Simulation summary

ZnGeN$_{2}$(11-20) slab (R3m, no. 160), 4.8 Å film by r²SCANh → VBM depth below vacuum 6.2 eV
Ge3SSeTe (Cm), (010) surface, t_film = 4.0 Å by DFT-PBE → surface energy γ 0.2 J/m2
yttrium scandium indium nitride Y$_{2}$Sc$_{2}$InN$_{5}$ (I4/mmm, no. 139), (110) surface plane, 9.5 Å film by PET-MAD-S 1.6 (machine-learned potential) → surface energy γ 1.1 J/m2
NiPtGeSi (Pmc2$_{1}$, no. 26) by PET-OMat-S (machine-learned potential) → V/N 15 Å³ per atom
hafnium zirconium tin selenide HfZrSnSe$_{6}$, sheet by HSE06@PBE → calculated E$_{gap}$ (HOMO-LUMO) 0.902 eV
Cd$_{4}$Se$_{3}$S (P-43m, no. 215), V$_{\mathrm{Cd}}$[0] defect, 32-atom cell by RPBE (remark: doubtful: the moment doesn't fit the electron count, so bands are partly filled on this k-mesh) → calculated largest spacing between adjacent energy levels near the Fermi level 0.964 eV, calculated E$_{gap}$ (HOMO-LUMO) 0.000 eV
indium gallium arsenide In$_{2}$GaAs$_{3}$ (P3m1, no. 156), (11-20) surface plane, 4.2 Å film by DFT-PBEsol → VBM depth below vacuum 5.2 eV
PtSe2, neutral Se vacancy in a sheet, 36-atom cell, Pt-rich by optB88-vdW (remark: doubtful: it includes the strain energy of another functional's geometry) → formation enthalpy 1.7 eV